Calculated properties

With WC, we obtain for CdGeO3 (R-3c, rhombohedral) (+2% equibiaxial strain in (0001)) a CBM effective mass of 0.16 m0. With DFT-LDA, we obtain for Ag2LiScF6 (Fm-3m, cubic) (pressurized to 6 GPa) a CBM effective mass of 0.43 m0. Calculations on Cs2ZnBr4 (Pnma, orthorhombic) (under uniaxial strain of +1% in the [010] direction) with r2SCAN meta-GGA yield a CBM effective mass of 0.38 m0. Calculations on TiO2 (P4_2/nmc, tetragonal) (pressurized to 4 GPa) with GGA-PBE yield a CBM effective mass of 0.72 m0. As measured, TiO2 (anatase, I41/amd) at ambient pressure has an electron mass of 1 m_e (single crystal). With r²SCAN+rVV10, we obtain for Ga5AlSb6 (P3m1, trigonal) (pressurized to 1.5 GPa) a CBM effective mass of 0.05 m0. With TASK, we obtain for GaSe (C2/m) a CBM effective mass of 0.31 m0. Experimentally, GaSe (phase not stated) has an electron mass of 0.5 m_e (in the basal plane). With GGA-PBEsol, we obtain for SnSi3C4 (P-43m) (-1.6% uniaxial strain along [111]) a CBM effective mass of 0.51 m0. Calculations on Sc2InGaS6 (R3, rhombohedral) with DFT-LDA yield a CBM effective mass of 0.48 m0.